Simulation summary

Q: What does PET-MAD (a learned potential that was trained on r2SCAN), at its own relaxed structure and not DFT's give for cubic perovskite ZrCaO₃?
A: The formation energy is -3.4 eV per atom.
Measurements on ZrCaO3 (Pnma) find a formation enthalpy of -3.6591 eV/atom (298 K).

Task: estimate the HSEsol result for UB₄ [P4/mbm].
Answer: total magnetic moment per atom 0.0 Bohr magnetons per atom